Simulation summary

- W(110) (bare) versus the hydroxylated monoclinic ZrO₂(1̄11) surface (4.5 bridging OH groups per nm²), initial uptake of tetrakis(dimethylamido)hafnium after the inhibitor aniline (100 Pa; a full layer wherever it stays), precursor pressure of 10 Pa: transition-state theory on r2SCAN+rVV10 (no better than guessing on published processes) (remark: this method missed its lab check on sticking probabilities; first steps on ideal surfaces, not a film's selectivity; this approach missed its lab check on selectivity; uptake on W(110) is rough) log10 uptake rate on W(110) minus log10 uptake rate on ZrO₂ at 150 °C -2.4